Simulation summary

Formula  Space group  Functional  Result
LaCrO4F  C2/m, no. 12  r²SCAN  nearest-neighbour bond length d(Cr–O) 1.61 Å; nearest-neighbour bond length d(La–F) 2.33 Å
Ta4VMo5  P4/mmm, no. 123  r²SCAN  V-site V_zz -0.78 ×10²¹ V/m²; asymmetry parameter η of the V EFG tensor 0.00; magnitude of C_Q(V) 0.986 MHz; highest ν_NQR(V) 0.211 MHz
Nb5GaSi2  I4/mcm, no. 140  r²SCAN  average QTAIM charge of Nb 0.71 e; average QTAIM charge of Ga -0.92 e; average QTAIM charge of Si -1.31 e
Zn3PAt3  Pm, no. 6  r2SCAN+rVV10 shifted to the HSE06 gap  refractive index at 589 nm for light polarized at 24° to a 2.76; n_b(589 nm) 2.77; principal refractive index at 589 nm (axis inclined 24° to c) 2.82
BaPd5As2  Immm, no. 71  r²SCAN  magnitude of C_Q(As) 94.6 MHz; highest ν_NQR(As) 51.8 MHz
Ca2AcSbO6  Pc, no. 7  r²SCAN  Ac-site V_zz -27.7 ×10²¹ V/m²; asymmetry parameter η of the Ac EFG tensor 0.08; Sb-site V_zz -1.77 ×10²¹ V/m²; asymmetry parameter η of the Sb EFG tensor 0.77; magnitude of C_Q(Sb) 23.2 MHz; highest ν_NQR(Sb) 6.39 MHz
K2AgSb  Cmcm, no. 63  r2SCAN+rVV10  Sb 5p orbital occupancy per atom 4.5; Sb 5p-band center vs. VBM (occupied states) -0.92 eV
Al8C3N4  R-3m, no. 166  r²SCAN  σ_abs/V for a small spherical nanoparticle in water at λ = 400–700 nm 1.3 μm²/μm³; σ_abs/V for a small spherical nanoparticle in water at λ = 700–1350 nm 3.2 μm²/μm³